Simulation summary

free-standing (100) slab of polar orthorhombic (Pca21) Hf0.5Zr0.5O2 with 6 cation layers, polar axis c, Hf and Zr in alternate planes, 1×2 cell, bare, doped with 1 La for Hf and 1 interstitial H per 51 Å² cell, dopants in the second cation layer at the face with the lower vacuum level before doping by r²SCAN+rVV10 (remark: not checked against measurements; includes a move of the H to the surface) -> average bond-vector distortion on doping, cation layer 1 counted from the higher-vacuum-level face of the undoped film 0.00 Å, average bond-vector distortion on doping, cation layer 2 counted from the higher-vacuum-level face of the undoped film 0.01 Å, average bond-vector distortion on doping, cation layer 3 counted from the higher-vacuum-level face of the undoped film 0.02 Å, average bond-vector distortion on doping, cation layer 4 counted from the higher-vacuum-level face of the undoped film 0.08 Å, average bond-vector distortion on doping, cation layer 5 counted from the higher-vacuum-level face of the undoped film 0.22 Å, average bond-vector distortion on doping, cation layer 6 counted from the higher-vacuum-level face of the undoped film 0.24 Å